compound & symmetry & system & functional & calculated E_gap [eV] \\
\hline
Ba2ZnWO6 & I4/mmm, no. 139 & using the Sr2ZnWO6 cell parameters & HISS+SOC & 5.2 \\